cubic BAs (space group F-43m), Sr at the B position; HSE (remark: not checked against measurements); zero-phonon line for hole capture in charge state -1: 0.92 eV
polar orthorhombic (Pca21) Hf0.5Zr0.5O2 with La on 12.5% of the cation sites and compensating vacancies on 3.12% of the O sites, clamped to the polar phase's (001) plane at -2% biaxial strain, in its own lowest orientation, one quasi-random Hf14Zr14La4O62 cell; LDA (remark: not checked against measurements); total energy minus that of the monoclinic film: -40.6 meV per formula unit
Cl substituting for Co at the Σ9 (221)[1-10] symmetric tilt grain boundary in fluorite CoSi2, one solute atom per 1.27 nm²; r²SCAN (remark: not checked against measurements); solute binding energy at the most stable site relative to a substitutional site in bulk CoSi2, negative if bound: 0.02 eV
decomposition of adsorbed RuH2(PF3)4 to adsorbed RuH2(PF3)3 and adsorbed PF3 on Al/Ru-terminated RuAl(110); harmonic transition-state theory on optB88-vdW//rev-vdW-DF2 (remark: the same calculation in rev-vdW-DF2 missed its lab check on barriers; only an estimate, as no saddle converged); log₁₀(k_−1/s⁻¹), reverse step, per site with θ = 1 for each reacting adsorbate, T = 300 °C: -13.7; log10 of the reaction probability per gas-surface collision at 300 °C: 0.0
β-Ga2O3, Au at the Ga position, on the Ga site with 6 O neighbours at a mean 2.00 Å, net spin 0 μB at charge 0 and 1 μB at charge -1; r2SCAN + one-dimensional multiphonon theory with HSE06 coupling (remark: such values missed their lab check badly, and real capture can be far faster); direct multiphonon electron capture cross-section at room temperature, charge state 0: 5.9e-17 cm²
gaseous RuF2Cl, name: chlorodifluororuthenium; binary-encounter-Bethe (BEB) theory on G0W0 levels//ωB97X-D3(BJ) (remark: not checked against measurements); peak total electron-impact ionisation cross-section: 10.8 Å²; electron energy at the ionization cross section maximum: 90 eV
one Ni adatom on strained Ag(111) (ε_xx = ε_yy = +1.5%); r2SCAN+rVV10; minimum adatom–Ag distance in the ground-state adsorption geometry: 2.53 Å; h_ad at the global-minimum site (zero at the clean surface's outermost atom): 1.85 Å; Bader charge at the lowest-energy site: 0.11 e; adatom local spin magnetic moment, magnitude, by Hirshfeld analysis at the energetically most favorable site: 1.11 μ_B; E(hcp) − E(fcc): 0.011 eV
silicon-doped cubic-phase SrTiO3 (Pm-3m) (Si on 3.7% of Ti sites, 6.2×10²⁰ Si atoms per cm³), periodic array of neutral dopants, at the undoped r2SCAN lattice, no spin-orbit coupling; r²SCAN (remark: not checked against measurements); zone-folding-corrected conduction-band group velocity relative to the undoped band's, at the Fermi level that one electron per dopant would give: 0.99; conduction-band unfolding weight at the nominal Fermi energy for one electron per impurity: 90 %; relative Si weight in conduction-band states at the one-electron-per-dopant filling level: 0.0 %; site-projected conduction-band weight (replaced atom, before doping, at the level reached with one electron per dopant): 3.6 %
GaS/GaS bilayer at 0° twist with its top layer translated halfway from AbbA BccB to AbbA CaaC registry, under a vertical pressure of 1 GPa, sites lettered from the bottom, anions in capitals; rev-vdW-DF2 (remark: not checked against measurements); E − E(AbbA BccB), or H − H(AbbA BccB): 21.15 meV per unit cell; interlayer distance between facing atomic planes: 3.076 Å
surface-fluorinated α-Al2O3(0001), 10.2 F nm⁻², reaction Al(OH)2* + F* + H2O(g) → Al(OH)3* + HF(g) at a top Al atom (originally bonded to 3 F and 3 O), in a rebuilt form of the surface, 1.37 nm² cell; RPBE//r2SCAN+rVV10 (remark: not checked against measurements; a state may be metastable; the surface has many rebuilt forms, and lower ones may exist); ΔE of ligand uptake: 0.15 eV
shorted capacitor of wurtzite Al0.67Sc0.33N (0001) between a tungsten (110) bottom electrode and an aluminum (111) top electrode, 8 cation planes thick, ordered alloy with zigzag chains of the rarer cation, bcc W and fcc Al strained to fit the film, abrupt single-domain model, polarized away from the top interface; r2SCAN+rVV10 (remark: not checked against measurements; an electrode reconstructed); ratio of the out-of-plane polarization in the middle of the film to that of the bulk: 104 %
bare molybdenum (110) substrate, gain peak (mostly the up-and-down vibration of H bonded to three Mo) in the infrared difference spectrum (after less before, reacting groups only, field normal to the surface, 20 cm-1 line width) of the step OH* → O* + H* (earlier: OH is adsorbed alone), 1.1 nm² cell; r2SCAN+rVV10 (remark: such values missed their lab check in r2SCAN+rVV10; the product may have lower forms); wave number (harmonic): 1188 cm^-1
W_Zn-doped Zn2SnO4 (P4122) at 12.5% site fraction, 3.1×10²¹ W/cm³, periodic array of neutral dopants, site beside 6 O, at the undoped r2SCAN lattice, site symmetry 2, no spin-orbit coupling; LAK on r2SCAN geometries (remark: not checked against measurements); total magnetic moment per dopant: 3.02 μ_B; magnetic moment of the tungsten atom: 2.32 μ_B; magnetic moment on the neighbours of W: 0.17 μ_B
WC (space group P-6m2), WC-type structure, under a constant hydrostatic pressure of 4 GPa, in shear on (0001) along [1-100], other stresses relaxed, stress and strain counted from the hydrostatic state; RPBE; shear stress based on instantaneous area at a shear strain γ of 15.6%: 34.4 GPa; shear stress based on instantaneous area at a shear strain γ of 17.5%: 33.5 GPa; shear stress based on instantaneous area at a shear strain γ of 21%: 30.0 GPa
reaction Hf(N(CH3)2)3(NH3)(Cp)* → Hf(N(CH3)2)2(NH3)(Cp)* + N(CH3)2* on Hf/N-terminated HfN(100); optB88-vdW//rev-vdW-DF2 (remark: this method puts whole depositions too far uphill); reaction energy E_rxn, non-interacting separate adsorbates: -0.58 eV
amorphous Ga-Zn mixed oxide with a molar Ga-to-Zn ratio of 1:5, O atom (bonded to 1 Ga and 3 Zn; 3.61 Å from the defect) at interstitial H (charge +1; as a hydroxyl; nearest metals Zn at 2.4 Å, Zn at 2.5 Å, Zn at 2.6 Å, Zn at 2.8 Å and Zn at 2.8 Å); LAK on r2SCAN geometries (remark: such values missed their lab check; a learned potential made the glass); ¹⁷O quadrupole coupling C_Q (eQV_zz/h): -1.85 MHz
amorphous Ni50Zr50 with one Zr atom replaced by La, mean over sites; r²SCAN (remark: not checked against measurements; a learned potential made the glass; only 2 sites gave a value); energy of substitution with La and Zr chemical potentials taken from the bulk elements: 0.92 eV
monoclinic ZrO2 (space group P21/c), Ta–vacancy complex (Ta_Zr–V_O), charge 0, spin 1/2, on the O site with 4 Zr at a mean 2.21 Å, about C1 symmetry; HSE; spin population summed over all O atoms: 0.24 electrons; spin population summed over all Ta atoms: 0.62 electrons; spin population summed over all Zr atoms: 0.14 electrons
Sb-doped (10-11)[1-210] symmetric tilt GB in hcp Ru, one solute atom per 0.66 nm²; r²SCAN (remark: only its sign was checked against measurements); effect of solute on work of separation, per solute atom, Rice-Wang (positive = cohesion-enhancing, negative = embrittling), without solute rearrangement to other surface sites: -2.69 eV; segregation-induced change in ideal work of fracture per unit area, solute staying at its as-cleaved site: -0.66 J/m2
amorphous phase of In-Ga-Zn-O with 5:1:3 cation stoichiometry, O atom (bonded to 3 In and 1 Zn at 1.90 to 2.36 Å), defect-free, quenched sample 6; HSE06 on r2SCAN geometries (remark: such values missed their lab check; a learned potential made the glass); ¹⁷O quadrupole coupling C_Q (eQV_zz/h): -2.45 MHz
otherwise H-covered GaN(0001), strained by +3.0% in its plane, reaction NH3(g) + CH3* → NH2* + CH4(g) (exchange with a surface group; the molecule's H atom bonds to the surface group's C atom, and the rest of the molecule stays on the surface) at a surface Ga atom, H on three top atoms in four, a neighbouring Ga bears H, 1.11 nm² cell; transition-state theory on ωB97M-V//r2SCAN+rVV10 (remark: not checked against measurements); log10(rate/s⁻¹) per free site from the gas at 1 Torr, 700 °C: 3.4; log10(rate/s⁻¹) per free site from the gas at 1 Torr, 900 °C: 3.2; log10(rate/s⁻¹) per free site from the gas at 1 Torr, 1100 °C: 3.1; common logarithm of the rate constant in s⁻¹ for the adsorbed reactant to cross the barrier at 700 °C: 4.9; common logarithm of the rate constant in s⁻¹ for the adsorbed reactant to cross the barrier at 900 °C: 6.3; common logarithm of the rate constant in s⁻¹ for the adsorbed reactant to cross the barrier at 1100 °C: 7.3
the aqueous equilibrium [TaO(C2HO4)(C2O4)(H2O)2] ⇌ [Ta(C2O4)2(OH)2(H2O)]⁻ + H⁺, ligand, in any protonation state: oxalate; r2SCAN-D4/SMD//B3LYP-D4 with no outer waters and a literature proton hydration energy (remark: the same calculation in ωB97M-V/SMD missed its lab check; the method's mean absolute error on like measurements is 4.0 log units); acid dissociation constant (pKa) at 25 °C: -8.8
bixbyite In2O3, Bi at the In position, charge +1, spin 1/2, on the In site with 6 O at a mean 2.19 Å, about C2 symmetry, nucleus: O with 3 In at 2.16 to 2.25 Å and 1 Bi at 2.25 Å, 2.25 Å from the atom with the most spin, mean of 2 alike; PBEsol on HSE06 geometries; ¹⁷O A_iso: -30.9 MHz; A_dip(¹⁷O) (A∥ = A_iso + 2A_dip): -16.1 MHz; ¹⁷O quadrupole coupling constant: 0.72 MHz; atomic spin population (Voronoi partitioning): 0.104 electrons
amorphous phase of In-Ga-Zn-O with 3:2:1 cation stoichiometry, O atom (bonded to 2 In and 1 Ga; 2.80 Å from the defect) at an O vacancy (charge 0; the missing O was bonded to 3 In; nearest metals In at 1.7 Å, In at 2.0 Å, In at 2.3 Å, Ga at 3.0 Å and Ga at 3.5 Å); LAK on r2SCAN geometries (remark: such values missed their lab check; a learned potential made the glass); ¹⁷O quadrupole coupling C_Q (eQV_zz/h): 4.32 MHz
OH-terminated α-cristobalite SiO2(101) with 4.9 single Si-OH groups per nm², band of the antisymmetric Mo-Cl stretch of Cl bonded to Mo (one mode per cell) at the reacting site before the step O-MoCl4* + H2S → O-MoCl3(SH)* + HCl (earlier: MoCl5 binds at O-H and loses Cl as HCl), 1.6 nm² cell; GGA-PBEsol (remark: such values missed their lab check in r2SCAN+rVV10); wave number (harmonic): 434 cm^-1
amorphous In-Ga mixed oxide with a molar In-to-Ga ratio of 3:1, Ga atom (neighbours O at 1.82, 1.85 and 1.87 Å; H at 1.57 Å; nearest metal In at 3.24 Å; 1.57 Å from the defect) at interstitial H (charge -1; as H on metal; nearest metals Ga at 1.6 Å, In at 2.4 Å, In at 3.1 Å, In at 3.3 Å and Ga at 3.6 Å); HSE06 ΔSCF on r2SCAN geometries (remark: not checked against measurements; a learned potential made the glass; usually not the lowest form at this charge; includes a lasting rearrangement of the glass; without the cell's charged background, about 0.2 eV higher per unit of positive charge); Ga 2p core-level binding energy shift relative to the Ga average in the defect-free film: 0.06 eV
cassiterite (SnO2), Tc at the Sn position, charge 0, spin 3/2, about D2h symmetry, nucleus: O with 3 Sn at 2.06 to 2.07 Å, 3.81 Å from the atom with the most spin, mean of 4 alike; HSE; ¹⁷O A_iso: -1.90 MHz; A_dip(¹⁷O) (A∥ = A_iso + 2A_dip): -0.29 MHz; ¹⁷O quadrupole coupling constant: 6.63 MHz; quadrupolar asymmetry parameter η_Q: 0.10; atomic spin population (Voronoi partitioning): 0.005 electrons; s-orbital spin population in the atom's PAW sphere: 0.001 electrons
HfZrO4 (space group Pc), W–H complex (W_Hf–H_i), net spin 0 μB at charge +3 and 1 μB at charge +2; HSE (remark: the pair isn't bound at some charges; the host also self-traps holes; such barriers missed their lab check, and real ones can be far lower); classical h⁺ capture barrier (CCD curve crossing, q_initial = +2): 1.11 eV; E_b (Marcus), hole capture, q = +2: 0.94 eV
As dangling bond with one As, one Ga and one In back-bond near the Al2O3/As-terminated In0.5Ga0.5As(001) interface, 1.4 Å into the In0.5Ga0.5As from interface 2, the lower As-terminated (001) face of In0.5Ga0.5As against Al2O3, total charge 0, reaction: among the atoms of As-H + HCl, a step that breaks As-H, As-H and Ga-As and forms As-As and H-H; r2SCAN+rVV10 (remark: one path at one site in one model; not checked against measurements); ΔE_IS relative to a lone neutral passivated DB and HCl gas: -1.08 eV; final-state energy relative to the isolated neutral passivated site and gas-phase HCl: -0.11 eV
polar Pca2₁ phase of HfO2 with 6.25 cat.% Y and compensating vacancies on 1.56% of O sites, (001) film at 0% biaxial strain, one quasi-random Hf30Y2O63 cell, uniform polarization reversal with oxygen crossing the cation planes, through Pbcm; LDA (remark: not checked against measurements); transition-state energy for polarization switching, relative to the initial polar state: 164.8 meV per formula unit; E_reversed − E_initial (dopants fixed in place): 2.8 meV per formula unit; P_sp (half the switching charge along c): 67.0 μC cm⁻²
amorphous phase of In-Ga-Zn-O with 4:1:1 cation stoichiometry, H atom (neighbours Zn at 1.73 Å (which has 3 O), In at 1.92 Å (5 O); nearest O at 2.58 and 2.60 Å) at interstitial H (charge -1; as H on metal; nearest metals Zn at 1.7 Å, In at 1.9 Å, In at 3.1 Å, Zn at 3.2 Å and In at 3.2 Å); HSE06 on r2SCAN geometries (remark: such values missed their lab check, which had only other elements; a learned potential made the glass; usually not the lowest form at this charge); C_Q (e²qQ/h) of ²H: 0.052 MHz; η_Q: 0.34
amorphous In-Ga-Zn oxide (In:Ga:Zn = 1:1:2), metal with a share of the trapped electrons at an O vacancy (charge 0); r²SCAN (remark: such values missed their lab check; a learned potential made the glass; some sites may ionize in a larger cell; some sites include a lasting rearrangement of the glass); ⁶⁷Zn nuclear quadrupole coupling constant C_Q (mean absolute value, 10 sites with Zn in that position): 19.0 MHz; smallest absolute ⁶⁷Zn quadrupole coupling constant C_Q among 10 sites occupied by Zn: 8.9 MHz; maximum magnitude of the ⁶⁷Zn quadrupolar coupling constant C_Q over 10 sites where that atom is Zn: 39.1 MHz; 1σ spread in the magnitude of C_Q(⁶⁷Zn) across 10 Zn sites: 10.5 MHz